First-principles data

At the r2SCAN molecular dynamics level, the recoil ejection of HfF from the surface of reconstruction of clean monoclinic HfO2(001) in which 2 F were then put in place of O at 8.5 per nm² (centre-of-mass kick of 6.349 eV on HfF along the outward normal, anchored by 1 Hf-O and 5 Hf-F bonds, Hf 1.57 Å under the highest atom, 1.06 nm² cell, 0 K, one trajectory, fragment defined as the kicked atoms plus attached ligands, excluding any that came off) (remark: may be off, as the trajectory didn't conserve energy well) shows a kinetic energy associated with the fragment's normal velocity at 23.04 fs of 5.11 eV, a kinetic energy associated with the fragment's normal velocity at 47.04 fs of 3.36 eV, a kinetic energy associated with the fragment's normal velocity at 77.04 fs of 2.05 eV, a kinetic energy associated with the fragment's normal velocity at 116.04 fs of 1.37 eV, a kinetic energy associated with the fragment's normal velocity at 167.04 fs of 0.89 eV and a kinetic energy associated with the fragment's normal velocity at 229.57 fs of 0.47 eV.

At the r2SCAN molecular dynamics level, the recoil ejection of AlF from the surface of α-Al2O3(0001), initially bare, with O replaced by 2 F at 10.2 per nm² (outward-normal kick to the whole AlF group incl. shared ligands, 1 Al-O, 3 Al-F and 1 F-Al bonds to the surface, Al 2.74 Å below the highest atom, 1.37 nm² cell, 0 K, one trajectory, 19.17 eV recoil, departing fragment = kicked atoms plus ligands that stayed on them, minus any that broke away) shows a kinetic energy associated with the fragment's normal velocity at 6.04 fs of 17.18 eV, a kinetic energy associated with the fragment's normal velocity at 12.22 fs of 14.37 eV, a kinetic energy associated with the fragment's normal velocity at 18.79 fs of 11.14 eV, a kinetic energy associated with the fragment's normal velocity at 26.94 fs of 7.74 eV, a kinetic energy associated with the fragment's normal velocity at 37.43 fs of 4.21 eV and a kinetic energy associated with the fragment's normal velocity at 51.76 fs of 1.60 eV.